Calculated properties

OFR2 gives Mo5 V1 in Cmmm, no. 65 a density of electronic states g(E) within roughly 0.2 eV on either side of the Fermi level of 0.530 states/eV per atom. HSE12s predicts that In5PBi2Sb2 in R3m (on the lattice of Ga5PBi2Sb2) has a density of electronic states g(E) within roughly 0.2 eV on either side of the Fermi level of 0.027 states/eV per atom. DFT (r2SCAN) gives Ca1 La2 Li3 in P4/mmm, no. 123 a density of electronic states g(E) within roughly 0.2 eV on either side of the Fermi level of 1.229 states/eV per atom. DFT (PBEsol) gives TiAl7 in P2/m (remark: doubtful) a density of electronic states g(E) within roughly 0.2 eV on either side of the Fermi level of 0.513 states/eV per atom. DFT-LDA gives Ba1 La1 Te2 in R-3m, no. 166 a density of electronic states g(E) within roughly 0.2 eV on either side of the Fermi level of 0.482 states/eV per atom and a Fermi velocity averaged over the Fermi surface of 5.476 10⁵ m/s. DFT (PBEsol) predicts that Mo1 Si4 Ti1 in C2/m, no. 12 has a density of electronic states g(E) within roughly 0.2 eV on either side of the Fermi level of 0.327 states/eV per atom, an unscreened plasma energy averaged over polarisation directions of 4.681 eV and a ⟨ρλ⟩ (orientational average) of 13.93 10⁻¹⁶ Ω m². DFT (r2SCAN) predicts that HfNb2C2 in R-3m has a density of electronic states g(E) within roughly 0.2 eV on either side of the Fermi level of 0.245 states/eV per atom, an unscreened plasma energy averaged over polarisation directions of 3.796 eV, a Drude ħω_p (ab-plane component) of 3.923 eV, an intraband plasma frequency ω<sub>p</sub> (E ∥ c) of 3.526 eV, a ⟨ρλ⟩ (orientational average) of 20.68 10⁻¹⁶ Ω m² and an in-plane ρ<sub>0</sub> × λ (⊥ c) of 19.44 10⁻¹⁶ Ω m². hybrid DFT (HSE06) predicts that Y4BNS2 in P2/m has a density of electronic states g(E) within roughly 0.2 eV on either side of the Fermi level of 0.144 states/eV per atom. PBEsol+SOC predicts that Ba1 Cd1 Ga1 in P6<sub>3</sub>/mmc, no. 194 has a density of electronic states g(E) within roughly 0.2 eV on either side of the Fermi level of 0.994 states/eV per atom. MS1 predicts that Ge1 Ir1 La1 in P6<sub>3</sub>/mmc, no. 194 has a density of electronic states g(E) within roughly 0.2 eV on either side of the Fermi level of 0.731 states/eV per atom. DFT (r2SCAN) gives Al1 Ca1 Zn1 in P-62m, no. 189 a density of electronic states g(E) within roughly 0.2 eV on either side of the Fermi level of 0.405 states/eV per atom. DFT (r2SCAN) predicts that A15 V<sub>3</sub>Ir (+3.6% biaxial strain in the (111) plane) has a density of electronic states g(E) within roughly 0.2 eV on either side of the Fermi level of 0.593 states/eV per atom, an energy relative to the unstrained structure of 42.31 meV per atom and a direction-averaged in-plane stress σ<sub>ip</sub> (positive for tension) of 13.27 GPa. DFT (PBEsol) gives Ag1 Cu1 Hg1 Se2 Sn1 Te2 in C2, no. 5 a density of electronic states g(E) within roughly 0.2 eV on either side of the Fermi level of 0.106 states/eV per atom. DFT (PBEsol) predicts that Ag1 O1 Sc1 in P4/nmm, no. 129 (on the lattice of LuAgO) has a density of electronic states g(E) within roughly 0.2 eV on either side of the Fermi level of 0.302 states/eV per atom. vdW-DF-cx gives Al2 Cu3 Ir1 Ta2 in P4mm, no. 99 a density of electronic states g(E) within roughly 0.2 eV on either side of the Fermi level of 0.464 states/eV per atom. r2SCAN+SOC predicts that SrPtAuZn in R3m (on the lattice of SrPtCuZn) has a density of electronic states g(E) within roughly 0.2 eV on either side of the Fermi level of 0.283 states/eV per atom. SCAN predicts that Hf4NiGe in I422 (remark: doubtful: the average over energy may be far from the value at the Fermi level itself, and can even change the other way) has a density of electronic states g(E) within roughly 0.2 eV on either side of the Fermi level of 1.099 states/eV per atom. PBEsol+SOC gives Co4 Ga1 Lu1 in F-43m, no. 216 a density of electronic states g(E) within roughly 0.2 eV on either side of the Fermi level of 1.396 states/eV per atom, a largest atomic spin magnetic moment of 1.222 Bohr magnetons and a largest orbital moment magnitude on any atom of 0.090 Bohr magnetons. DFT (r2SCAN) predicts that Ta3W5 in Cmmm has a density of electronic states g(E) within roughly 0.2 eV on either side of the Fermi level of 0.490 states/eV per atom. optB88-vdW gives BaGaSi in P-6m2 a density of electronic states g(E) within roughly 0.2 eV on either side of the Fermi level of 0.489 states/eV per atom and a Fermi velocity averaged over the Fermi surface of 4.770 10⁵ m/s. WC gives RhSn2 in Fm-3m (+1% biaxial strain in the (001) plane) a density of electronic states g(E) within roughly 0.2 eV on either side of the Fermi level of 0.398 states/eV per atom, a Fermi velocity averaged over the Fermi surface of 8.151 10⁵ m/s, an energy relative to the unstrained structure of 2.006 meV per atom and a direction-averaged in-plane stress σ<sub>ip</sub> (positive for tension) of 1.516 GPa. rMS-RPBEl predicts that Ga2 La1 Y1 in P4/mmm, no. 123 has a density of electronic states g(E) within roughly 0.2 eV on either side of the Fermi level of 0.531 states/eV per atom and a Fermi velocity averaged over the Fermi surface of 4.271 10⁵ m/s. OFR2 predicts that Co1 In1 Ir1 Ti1 in F-43m, no. 216 (on the lattice of ScIrCoIn) has a density of electronic states g(E) within roughly 0.2 eV on either side of the Fermi level of 0.382 states/eV per atom, a Fermi velocity averaged over the Fermi surface of 3.859 10⁵ m/s, a spin polarisation in the vicinity of the Fermi level of 82.49 % and a largest atomic spin magnetic moment of 1.234 Bohr magnetons. DFT (PBEsol) gives Ag5 Sr1 in F-43m, no. 216 (on the lattice of LaAg5) a density of electronic states g(E) within roughly 0.2 eV on either side of the Fermi level of 0.509 states/eV per atom, an unscreened plasma energy averaged over polarisation directions of 4.575 eV and a ⟨ρλ⟩ (orientational average) of 17.52 10⁻¹⁶ Ω m².